Task: estimate the rev-vdW-DF2 result for N2 adsorbed on Ru(0001) precovered with 1.3 PhEt per nm² (1.59 nm² cell, PhEt: ethylbenzene).
Answer: sum of net atomic Bader charges over the adsorbate -0.32 e, work function change upon adsorption, ΔΦ 0.10 eV and highest harmonic vibrational frequency of the adsorbate 2078 cm⁻¹